formula & space group & system & method & result \\
\hline
SnSe & - & 2D sheet, in-plane strain: +2%, biaxial & revPBE & computed smallest direct gap 1.321 eV \\
LaOBiS2 & P4/nmm & - & PBE+D3(BJ) & volume 22.5 Å³/atom \\